TiN (100), bare, reaction RuCpEt(CO)2 → C9H9O2Ru* + H* (by C-H scission, with the H going to the surface's N; RuCpEt(CO)2 = dicarbonyl(cyclopentadienyl)(ethyl)ruthenium), 10 Pa gas pressure, 1.16 nm² cell | transition-state theory on rev-vdW-DF2//r²SCAN+rVV10 (remark: this method missed its lab check on sticking probabilities; the product can fall back, so it assumes a further step that takes 1 s; with estimated vibrations) | log10 of the net rate per site in s⁻¹ at 150 °C, for this reaction in the absence of competing ones -15.0 | log10 of the net rate per site in s⁻¹ at 250 °C, for this reaction in the absence of competing ones -15.1 | log10 of the net rate per site in s⁻¹ at 350 °C, for this reaction in the absence of competing ones -15.3 | log10 of the net rate per site in s⁻¹ at 450 °C, for this reaction in the absence of competing ones -15.4
aminated monoclinic HfO2(001), with 3.8 bridging NH2 and 3.8 bridging OH per nm², reaction Ru(EtCp)2 → Ru(EtCp)* + EtCp* (Ru(EtCp)2 = bis(ethylcyclopentadienyl)ruthenium), 1.06 nm² cell, gas at 10 Pa | transition-state theory on optB88-vdW//r²SCAN+rVV10 (remark: r2SCAN+rVV10 missed its lab check on sticking probabilities; a lower path may exist; crowded by its periodic images; the product can fall back, so it assumes a further step that takes 1 s; the slab has a lower form; with estimated vibrations) | log10 of the net rate per site in s⁻¹ at 150 °C, for this reaction in the absence of competing ones -34.3 | log10 of the net rate per site in s⁻¹ at 250 °C, for this reaction in the absence of competing ones -30.4 | log10 of the net rate per site in s⁻¹ at 350 °C, for this reaction in the absence of competing ones -27.7 | log10 of the net rate per site in s⁻¹ at 450 °C, for this reaction in the absence of competing ones -25.8
pristine W(110), reaction [C6H5N]H* + AlMe2(OiPr) → [C6H5N]AlMe(OiPr)* + CH4 (AlMe2(OiPr) = isopropoxodimethylaluminium) at a full inhibitor layer of aniline (bound by aniline → C6H6N* + ½ H2; 2.7 per nm²), 10 Pa gas pressure, 1.48 nm² cell | transition-state theory on r²SCAN+rVV10 (remark: not checked against measurements; with estimated vibrations) | log10 of the net rate per site in s⁻¹ at 150 °C, for this reaction in the absence of competing ones -2.2 | log10 of the net rate per site in s⁻¹ at 250 °C, for this reaction in the absence of competing ones -1.7 | log10 of the net rate per site in s⁻¹ at 350 °C, for this reaction in the absence of competing ones -1.9
amorphous Si3N4 with 4.3×10¹⁴ cm⁻² NH2 and 4.3×10¹⁴ cm⁻² NH, reaction N-H* + Hf(NMe2)4 → N-Hf(NMe2)3* + HNMe2 (Hf(NMe2)4 = tetrakis(dimethylamido)hafnium) at a full inhibitor layer of pinacolborane (bound by HBpin + H* → BC6H12O2* + H2; 1.7 per nm²), 10 Pa gas pressure, 1.16 nm² cell | transition-state theory on optB88-vdW//r²SCAN+rVV10 (remark: not checked against measurements; its edge-sharing tetrahedra may be unusually reactive; one patch of a glass that a learned potential made; the slab has a lower form; with estimated vibrations) | log10 of the net rate per site in s⁻¹ at 150 °C, for this reaction in the absence of competing ones -13.3 | log10 of the net rate per site in s⁻¹ at 250 °C, for this reaction in the absence of competing ones -12.4 | log10 of the net rate per site in s⁻¹ at 350 °C, for this reaction in the absence of competing ones -11.7
bare Cu(111), reaction [C4H9S]* + Cu(hfac)2 → hfac* + [C4H9S]Cu(hfac)* (Cu(hfac)2 = bis(hexafluoroacetylacetonato)copper) at a full inhibitor layer of butanethiol (bound by BuSH → C4H9S* + ½ H2; 6.1 per nm²), 1.48 nm² cell, gas at 10 Pa | transition-state theory on rev-vdW-DF2//r²SCAN+rVV10 (remark: not checked against measurements; a higher saddle may lie on the way; a product has no bond to the surface, and might desorb; a surface atom is drawn up, over an unknown barrier; an inhibitor lifts off the surface, over an unknown barrier; from a constrained structure, not a true saddle; includes a rearrangement of the surface; the product can fall back, so it assumes a further step that takes 1 s; the top may be a constrained point on the way into the layer; with estimated vibrations) | log10 of the net rate per site in s⁻¹ at 150 °C, for this reaction in the absence of competing ones -17.0 | log10 of the net rate per site in s⁻¹ at 250 °C, for this reaction in the absence of competing ones -16.1 | log10 of the net rate per site in s⁻¹ at 350 °C, for this reaction in the absence of competing ones -15.7
pristine Ru(0001), reaction Ru(EtCp)2 → C14H17Ru* + H* (by C-H scission; Ru(EtCp)2 = bis(ethylcyclopentadienyl)ruthenium) at a full inhibitor layer of octylphosphonic acid (bound by OctPO3H2 → PC8H18O3* + ½ H2; 5.7 per nm²), 10 Pa gas pressure, 1.57 nm² cell | transition-state theory on rev-vdW-DF2//r²SCAN+rVV10 (remark: not checked against measurements; a structure isn't fully relaxed; a surface atom is drawn up, over an unknown barrier; from a constrained structure, not a true saddle; the final products' energy is unknown; with estimated vibrations) | log10 of the net rate per site in s⁻¹ at 150 °C, for this reaction in the absence of competing ones -145.0 | log10 of the net rate per site in s⁻¹ at 250 °C, for this reaction in the absence of competing ones -117.6 | log10 of the net rate per site in s⁻¹ at 350 °C, for this reaction in the absence of competing ones -98.9
(101) face of α-cristobalite (SiO2) bearing 4.9 silicon–hydrogen bonds per square nanometer, reaction HfCp(NMe2)3 → Hf(C5H5)(NMe2)2* + NMe2* (opening one of the surface's Si-O bonds; HfCp(NMe2)3 = (cyclopentadienyl)tris(dimethylamido)hafnium), 10 Pa gas pressure, 1.63 nm² cell | transition-state theory on r²SCAN+rVV10 (remark: this method missed its lab check on sticking probabilities; a lower path may exist; with estimated vibrations) | log10 of the net rate per site in s⁻¹ at 150 °C, for this reaction in the absence of competing ones -30.8 | log10 of the net rate per site in s⁻¹ at 250 °C, for this reaction in the absence of competing ones -25.8 | log10 of the net rate per site in s⁻¹ at 350 °C, for this reaction in the absence of competing ones -22.4 | log10 of the net rate per site in s⁻¹ at 450 °C, for this reaction in the absence of competing ones -19.9
pristine Mo(110), reaction Mo(MeCp)(CO)2(NO) → O* + C8H7MoNO2* (Mo(MeCp)(CO)2(NO) = dicarbonyl(methylcyclopentadienyl)(nitrosyl)molybdenum) at a full inhibitor layer of aniline (bound by aniline → C6H6N* + ½ H2; 2.6 per nm²), less one molecule per cell,, 10 Pa gas pressure, 1.54 nm² cell | transition-state theory on rev-vdW-DF2//r²SCAN+rVV10 (remark: not checked against measurements; with estimated vibrations) | log10 of the net rate per site in s⁻¹ at 150 °C, for this reaction in the absence of competing ones 4.2 | log10 of the net rate per site in s⁻¹ at 250 °C, for this reaction in the absence of competing ones 4.2 | log10 of the net rate per site in s⁻¹ at 350 °C, for this reaction in the absence of competing ones 4.1